r²SCAN+U gives MgMo2O4 (Fd-3m) a frequency of the lowest Γ-point optical mode of 128 1/cm. r²SCAN+U predicts that Cr5O12 (Pbcn) has a frequency of the lowest Γ-point optical mode of 83 1/cm.